r2SCAN+rVV10 predicts that the reaction Si-O + NH3 → Si-NH2 + H-O of one molecule with one Si-O bond in organosilicate glass (SiCOH) with 25% of the bridging O atoms replaced by CH2 (Si32C16O48H32 supercell) (at one 1.62 Å bond picked for a low product, with the attacked Si bonded to 4 O, and the leaving O to 2 Si at an angle of 131° to the bond, before the molecule comes) (remark: the glass is a bond-switching model) has a Bader charge on the attacked Si atom of 3.27 e and a Bader effective charge of the departing O atom of -1.64 e.
RPBE//PBE0-D3(BJ) predicts that the gas-phase reaction CH3CHCHN(CH3)CH3 → CH3N(CH3)CHCHCH2 + H (remark: not checked against measurements) has a reaction enthalpy at 298 K of 320.4 kJ/mol.
DD-RSH-CAM predicts that a silver substitutional on indium (AgIn) in c-diindium trioxide (on the 24d site with 6 O neighbours at a mean 2.19 Å) (remark: less sure for a partly filled d or f shell; the carriers may be the host's own; a charge may not be stable; the host's gap may be too wide) has a (+1/+2) defect level above the top of the valence band of 1.25 eV and a (+1/+2) defect level below the bottom of the conduction band of 2.42 eV.
LAK on r2SCAN geometries gives an H atom (neighbours Ga at 1.64 Å (which has 4 O), In at 2.07 Å (5 O); nearest O at 2.49 and 2.49 Å) at an O vacancy holding one H (charge 0; as H on metal; the missing O was bonded to 2 In, 1 Ga and 1 Zn; nearest metals Ga at 2.1 Å, In at 2.2 Å, Zn at 2.3 Å, In at 2.3 Å and Zn at 3.3 Å) in amorphous form of InGaZnO4 (remark: a learned potential made the glass; the structure isn't a minimum in HSE06; it may ionize in a larger cell; this form is never the stable one in HSE06) a s-orbital spin population in the atom's PAW sphere of 0.007 electrons.
B2GP-PLYP-D3(BJ)//ωB97X-D3(BJ) predicts that the gas-phase dissociative ionization e⁻ + Pt(CO)2(CNMe) → Pt(CO)(CNMe) + CO⁺ + 2 e⁻ (CNMe: methyl isocyanide) (remark: not checked against measurements) has a thermochemical reaction threshold ΔE(0 K) of 14.89 eV.
ωB97M-V/SMD//B3LYP-D4 predicts that the breaking of the Al-O bond by HCl(aq) in aluminum silicate modeled as the cluster Al(OH)2(H2O)-OSi(OH)3 (3 further explicit waters, etchant at 1 mol/L, its parts already together, a path on which the metal first binds the new group) (remark: this method missed its lab check; the metal has fewer neighbors than in many solids, so may react far more easily than its film; the metal may hold too few waters; ωB97M-V's barriers on metals are below measured ones; forms with a further bridge, which can be much lower, were left out) has a gas-phase electronic contribution to the activation free energy at 25 °C of 35.8 kJ/mol, a continuum solvation contribution to ΔG‡ at 25 °C of -6.4 kJ/mol, a ZPE contribution to ΔG‡ at 25 °C of 4.1 kJ/mol, a thermal contribution to the activation enthalpy (excluding zero-point energy) at 25 °C of -5.2 kJ/mol and an entropy correction (-TΔS) to the Gibbs activation energy at 25 °C of 13.9 kJ/mol.
harmonic transition-state theory on optB88-vdW//rev-vdW-DF2 gives CH3CHCH2* → CH2CHCH2* + H* on Co/Si-terminated CoSi2(110) (remark: the same calculation in rev-vdW-DF2 missed its lab check on barriers) a base-10 logarithm of the forward reaction rate constant in s⁻¹ at 200 °C of 3.0, a base-10 logarithm of the forward reaction rate constant in s⁻¹ at 300 °C of 4.7, a base-10 logarithm of the forward reaction rate constant in s⁻¹ at 400 °C of 6.0, a 300 °C reverse rate constant per site at unit coverages, log10(k/s⁻¹) of 9.2 and a log10 of the reactive uptake coefficient per gas-surface collision at T = 300 °C of -1.0.
PBE0-D3(BJ)//ωB97X-D3(BJ) gives vapor-phase FeI(CO)3 splitting into neutral FeI(CO)2 and CO fragments (remark: not checked against measurements; a ground state's spin is unsure) a bond cleavage energy at 0 K of 0.91 eV.
LAK gives Sn2La in No. 65 (r2SCAN structure, axes a < c < b) a resistivity–mean free path product for transport along a, constant-λ approximation of 15.3 ×10⁻¹⁶ Ω m², a ρ₀λ product along b (constant mean free path approximation) of 28.3 ×10⁻¹⁶ Ω m², a product of bulk resistivity and electron mean free path for current along c, with constant mean free path of 19.8 ×10⁻¹⁶ Ω m² and a constant-mean-free-path ρλ (harmonic mean over the three principal axes) of 19.9 ×10⁻¹⁶ Ω m².
ωB97M-V/SMD//B3LYP-D4 predicts that the aqueous cleavage of the Si-C bond of Si(OH)3-CH=CH2 (a cluster model of a low-k film, as made or after a plasma) by F⁻ (3 further explicit waters, etchant at 1 mol/L, associative path) (remark: this method missed its lab check; the change with temperature is unreliable) has a Δ‡G at 80 °C (greatest increase from the reactants or any preceding local minimum) of 153.0 kJ/mol and a common logarithm of the transition-state theory (TST) rate per bond per second in 1 molar etchant at 80 °C of -9.8.
RPBE + harmonic transition-state theory on rescaled r2SCAN geometries and vibrations predicts that nitrogen interstitial migration in iridium in No. 225 (remark: the same calculation in r2SCAN missed its lab check on diffusivities) has a log10 diffusivity (m²/s, T = 100 °C) of -33.9, a log10 diffusivity (m²/s, T = 400 °C) of -21.6, a log10 diffusivity (m²/s, T = 800 °C) of -15.8, an activation energy for diffusion from the Arrhenius slope at 400 °C of 2.06 eV and a log₁₀ of the diffusivity prefactor in m²/s at 400 °C of -6.1.
r2SCAN with half a core hole gives an O atom (of a hydroxyl; neighbours Ga at 1.94 Å (which has 4 O), Zn at 2.05 Å (4 O), Zn at 2.21 Å (5 O); H at 0.998 Å; 1.0 Å from the defect) at interstitial H (charge +1; as a hydroxyl; nearest metals Ga at 2.4 Å, Zn at 2.5 Å, Zn at 2.6 Å, Zn at 2.8 Å and Ga at 2.9 Å) in a-In–Ga–Zn–O with cation ratio In:Ga:Zn = 1:1:2 (1 eV broadening, energy scale calibrated to ZnO's measured peak) (remark: not checked against measurements; a learned potential made the glass) an O K-edge peak absorption cross section (single peak) of 1.83 Mb.